With rev-vdW-DF2, we obtain for Ga-substitutional Ge in freestanding ML GaS (remark: a lower bound, as the guest's own compounds aren't counted; not checked against measurements) an energy of formation when neutral, gallium-rich, taking germanium from its diamond-structure crystal of 1.87 eV and an energy of formation when neutral, sulfur-rich, taking germanium from its diamond-structure crystal of 0.59 eV.

With rev-vdW-DF2, we obtain for Y_Mo in free-standing monolayer 2H-MoTe₂ (remark: not checked against measurements) a formation energy for charge state q = 0, with μ_Y from hexagonal close-packed Y and μ_Mo from body-centered cubic Mo of -0.39 eV.

With r2SCAN+rVV10, we obtain for Ta on W's site beside an adatom of H in free-standing monolayer 2H-WSe2 (remark: the same atoms are lower as another defect; a lower bound, as the guest's own compounds aren't counted; not checked against measurements) a defect formation energy (DFE) for charge state 0 (W-rich, Ta source: bcc Ta, H source: H₂ gas) of -0.15 eV and a defect formation energy (DFE) for charge state 0 (Se-rich, Ta source: bcc Ta, H source: H₂ gas) of -1.78 eV.

With r2SCAN+rVV10, we obtain for tin atom replacing tungsten next to a missing sulfur atom in a free-standing 2H-WS₂ monolayer (remark: not checked against measurements) a formation energy when neutral (from α-Sn, bcc W and α-S) of 7.16 eV.

With HSE06, we obtain for Ta_Mo in freestanding 1L MoS₂ (2H phase, biaxial strain ε = +4%) (remark: not checked against measurements) a neutral formation energy with elemental references body-centred cubic tantalum and molybdenum of -0.96 eV.

Calculations on Sb on B's site beside a vacancy of N in free-standing monolayer h-BN with rev-vdW-DF2 (remark: depends on the cell's size; not checked against measurements) yield a formation energy when neutral (from solid Sb, α-B and N2 gas) of 8.77 eV.

Calculations on substitutional Cl on the S site of freestanding single-layer Janus MoSSe (2H phase) with HSE06 (remark: not checked against measurements) yield an E_f (q = 0) relative to Cl₂ gas and α-S of 1.22 eV.

With HSE06, we obtain for Re substituting for Zr in free-standing monolayer 1T-ZrS₂ (remark: a hybrid suits the metal reservoir poorly; not checked against measurements) a formation energy when neutral (from hcp Re and hcp Zr) of 4.69 eV.